Simulation summary

Task: estimate the the RPA on formation and cohesion (on r²SCAN's orbitals) result for dolomite-type SrSn(BO3)2 [R-3, rhombohedral] (remark: from white Sn).
Answer: RPA formation energy -2.676 eV per atom

Task: estimate the the RPA on formation and cohesion (on r²SCAN's orbitals) result for tetragonal Sr2CoO4 [I4/mmm, tetragonal] (remark: from ferromagnetic hcp Co).
Answer: RPA formation energy -2.239 eV per atom